Calculated properties

When SrIrO3 (space group Cmcm) (species: O2) is calculated with r²SCAN, the energy required to liberate one O2 molecule is 3.04 eV per molecule and the weight fraction released as O2 in the first step is 4.2 %.

We ran r²SCAN on Ca2RhIrO6 (space group C2/m) (remark: the crystal is unstable) and found that its energy required to liberate one O2 molecule is 2.04 eV per molecule.

We ran r²SCAN on hexagonal perovskite Ba3ScIr2O9 and found that its energy required to liberate one O2 molecule is 3.55 eV per molecule and its weight fraction released as O2 in the first step is 1.9 %.

When Ba2Ti3Nb4O18 (space group P21/c) is calculated with r2SCAN+U, the energy required to liberate one O2 molecule is 7.81 eV per molecule and the weight fraction released as O2 in the first step is 2.4 %.

When ilmenite-type MgSnO3 is calculated with HSE06 (remark: the crystal is unstable), the energy required to liberate one O2 molecule is 4.90 eV per molecule.

When Ba3LaIr2O9 (space group P63/mmc) is calculated with r²SCAN, the energy required to liberate one O2 molecule is 3.52 eV per molecule and the weight fraction released as O2 in the first step is 1.1 %.

We ran HSE06 on cubic BaSnO3 (space group Pm-3m) and found that its energy required to liberate one O2 molecule is 5.66 eV per molecule and its weight fraction released as O2 in the first step is 2.6 %.

When MgCdO2 (space group R-3m) is calculated with r²SCAN (remark: the crystal is unstable), the energy required to liberate one O2 molecule is 4.56 eV per molecule.

When Sr2GaRuO6 (space group C2/m) (species: O2) is calculated with r²SCAN, the energy required to liberate one O2 molecule is 3.63 eV per molecule and the weight fraction released as O2 in the first step is 1.8 %.